Y4ZnSn3 (space group Pmm2) by r²SCAN -> enthalpy of formation -0.75 eV/atom